At the r2SCAN+rVV10 level, a CaCu2Si(10-10) slab in P6_3/mmc (slab thickness = 10.5 Å) (remark: doubtful) shows an electronic density of states near the Fermi level (within about 0.2 eV) of 0.432 states/eV per atom.
According to MACE-MPA-0 (machine-learned potential), Mo3FeS4 in P-1 has a heat of formation of -0.52 eV per atom.
At the DFT-r2SCAN level, Ti3MoZn2 in Cmmm shows a heat of formation of -0.23 eV per atom.
At the optB88-vdW level, InGaTeS in Ima2 (remark: doubtful: the cell and its end members may not have kept one structure) shows a mixing enthalpy with respect to I4/mcm InGaTe2 and I4/mcm InGaS2 of 27.88 meV/atom.
According to DFT-r2SCAN, Co4PdNi in P-6m2 has a bulk modulus of 213 GPa.
At the optB86b-vdW level, a neutral native Y interstitial in Y8InSn5 in I-4 (28-atom simulation cell) (remark: doubtful: the average over energy may be far from the value at the Fermi level itself, and can even change the other way) shows an electronic density of states near the Fermi level (within about 0.4 eV) of 0.659 states/eV per atom.
At the MACE-MPA-0 (machine-learned potential) level, a neutral vanadium antisite on the Al site in V2AlN in R-3m (28-atom supercell, referenced to the pure elements) shows a formation energy of 0.05 eV.
At the r2SCAN+rVV10 level, a neutral O vacancy (next to 1 Cu and 1 Ru) in Ba3RuCu2O9 in P-3m1 (30-atom cell) shows an electronic density of states near the Fermi level (within about 0.4 eV) of 0.331 states/eV per atom and a largest local magnetic moment (spin contribution) of 1.331 Bohr magnetons.
According to DFT-r2SCAN, a Heusler ErCu2In(110) slab (slab thickness = 4.6 Å) has a net magnetization of 0.72 μB per atom.
According to DFT-r2SCAN, VAu8 in I4/mmm (remark: not the ground state) has an electronic density of states near the Fermi level (within about 0.2 eV) of 0.550 states/eV per atom, a spin polarization around the Fermi energy of 31.34 % and a largest local magnetic moment (spin contribution) of 2.631 Bohr magnetons.
According to DFT-r2SCAN, a neutral Al-on-Ga antisite (site 1 of 4) in Ga5Al3Sb8 in Cmm2 (32-atom cell) has an average nearest-neighbor outward relaxation at the defect site of 0.010 angstrom and a displacement d_max of the most displaced host atom of 0.011 angstrom.
At the DFT-r2SCAN level, a Te-on-Ir substitution in rutile-type IrO2 (sublattice concentration 1/16) shows an electronic density of states near the Fermi level (within about 0.4 eV) of 0.439 states/eV per atom.